formula; space group; theory; calculated band gap [eV]
ScY2LuO6; P3m1; mBJ; 4.72
Cs2Na2Mg4Sb3As; I4mm; DFT-PBEsol; 0.66